According to r²SCAN with independent particles and HSE06's gap, at long wavelengths, TlZnF3 (Pm-3m) (gap: HSE06, wavelength: 589, thickness: 500) has a long-wave refractive index by independent particles of 1.82 and a long-wave birefringence by independent particles of 0.000.

At the r2SCAN level, tetragonal Nb5Ga3 (I4/mcm) shows a net moment of 0.00 μB/atom.